Calculated properties

reaction IrCp(CO)2* → Ir(CO)2* + (Cp)* on Ir(211) precovered with 1.6 (Cp) per nm², supercell area of 1.82 nm² | harmonic transition-state theory on optB88-vdW//rev-vdW-DF2 (remark: the same calculation in rev-vdW-DF2 missed its lab check on clean surfaces' barriers; no saddle, and the path may rise further; may be too fast, as any rise to the separated fragments isn't counted) | 200 °C forward rate constant, log10(k/s⁻¹): 10.7 | 300 °C forward rate constant, log10(k/s⁻¹): 11.1 | 400 °C forward rate constant, log10(k/s⁻¹): 11.3 | log10 of the reactive uptake coefficient at 300 °C, excluding site blocking by the layer: 0.0
SiI3N(CH3)2* → N(CH3)2* + SiI3* on the Si-terminated (10-11) surface of hexagonal MoSi2 | harmonic transition-state theory on r²SCAN+rVV10//rev-vdW-DF2 (remark: the same calculation in rev-vdW-DF2 missed its lab check on barriers; the surface itself rearranges; an adsorbate has partly split) | log10 of the site-normalized backward rate constant in s⁻¹ at unit coverages, 300 °C: -11.5
monoclinic HfO2 (space group P21/c, monoclinic), (W_Hf + H_i) complex, charge +1, spin 1, about C1 symmetry, nucleus: H with 1 O at 0.98 Å and 1 Hf at 2.35 Å, part of the defect, 2.57 Å from the atom with the most spin | PBEsol on HSE06 geometries | isotropic hyperfine constant a of the ¹H nucleus: 9.30 MHz | axial component b of the ¹H hyperfine tensor (with A∥ = a + 2b): 3.74 MHz | spin density integrated over the atom's Voronoi cell: 0.020 electrons
diffusion of the pair of substitutional Mo and a vacancy on Si sites in bulk MnP-type NiSi | r²SCAN (remark: not checked against measurements) | migration energy (E_m): 1.32 eV